HSE06 run on L10 VRh finished: N(E) within ~0.2 eV of EF = 0.774 states/eV per atom, mean magnitude of the group velocity on the Fermi surface = 5.996 10⁵ m/s